PBEsol run on V₃Si₄Ge₂ [C2] finished: calculated E_gap = 0.00 eV
HSE06 run on Ga₃B₂P₃Sb₂ [R3m] finished: calculated E_gap = 0.00 eV
r²SCAN run on (11-20)-oriented PdBaGe₂ surface [R-3m], 12.8 Å slab finished: calculated E_gap = 0.00 eV
M06-SX run on Ga₂InS₂Se [Cm] finished: calculated E_gap = 2.22 eV
r²SCAN run on Pd₃PtGe₂Si₂ [P4mm] finished: calculated E_gap = 0.00 eV
HSE06 run on (11-20)-oriented FeCs₂F₆ surface [P-3m1], 6.1 Å slab finished: calculated E_gap = 2.59 eV
HSE06 run on (11-20)-oriented AlMo₂C surface [R3m], 6.0 Å slab finished: calculated E_gap = 0.00 eV
r²SCAN run on (100)-oriented NbCuK₂S₄ surface [Fddd], 5.5 Å slab finished: calculated E_gap = 0.69 eV
PBEsol+DMFT run on CrClBr₂ [C2/m] finished: calculated E_gap = 1.81 eV
HSE06 run on (001)-oriented Al₃NiY surface [Pnma], 21.1 Å slab finished: calculated E_gap = 0.00 eV
HSE12 run on WZnO₄, thin (001)-oriented layer, ~8 Å slab cut parallel to {101} of the tetragonal parent structure, with Se occupying the outermost O sites finished: calculated E_gap = 0.93 eV
PBEsol run on Ga₂ZnPo₂Te₂ [C2] finished: calculated E_gap = 0.15 eV
HSE12 run on AlGa₂Au₃, thin (001)-oriented layer, ~10 Å slab cut parallel to {001} of the tetragonal parent structure, with Cu occupying the outermost Au sites finished: calculated E_gap = 0.00 eV
evGW0@r2SCAN run on Ag₂SiS₃ [Cmc2₁] finished: calculated E_gap = 2.58 eV
HSE06+D3(BJ) run on NbAsSe₅ [P2₁/m] finished: calculated E_gap = 0.00 eV
HSE06 run on Ag₂Si₄BiAs₅ [P1] finished: calculated E_gap = 0.30 eV
HSE06 run on Al5P3Sb2 [Imm2], (100) surface, 8.1 Å film finished: calculated E_gap = 1.78 eV
HSE06 run on (10-10)-oriented Zn₃Sc₄Si surface [R-3m], 5.4 Å slab finished: calculated E_gap = 0.00 eV
HSE12s run on (101)-oriented NbNiGe₂ surface [P4/nmm], 10.1 Å slab finished: calculated E_gap = 0.00 eV
HSE06 run on ordered GaAs₀.₆Sb₀.₄ [I-4m2] finished: calculated E_gap = 0.69 eV; vs observed: GaAs0.6Sb0.4 (alloy, F-43m): band gap = 0.95 eV (298 K, E0 transition; flash-evaporated films and bulk samples, optical measurement)
HSE06 run on (10-11)-oriented SnPd₆La₂ surface [P-3m1], 15.4 Å slab finished: calculated E_gap = 0.00 eV
HSE06+D3 run on Lu2CAt2 [P-3m1], sheet, 1 layer finished: calculated E_gap = 0.74 eV
r²SCAN run on (10-10)-oriented LaNa₃Cl₆ surface [R-3], 8.1 Å slab finished: calculated E_gap = 4.21 eV
HSE06 run on (001)-oriented LaSeO₃F surface [P2₁/m], 20.1 Å slab finished: calculated E_gap = 5.17 eV